Calculations on Co₄NiGe in P-6m2 (at 5 GPa) with LDA yield a net magnetization of 0.80 μ_B/atom.